Computed values

Cd₄SSe₃ [Pm, monoclinic], +0.8% biaxial strain in the (001) plane | GW (G₀W₀@HSE06) | calculated band-gap energy: 1.70 eV
rubidium gold sulfide RbAuS₂ [P4/mbm, tetragonal] | PET-MAD-S 1.6+D3(BJ) (machine-learned potential) | E_f: -0.77 eV per atom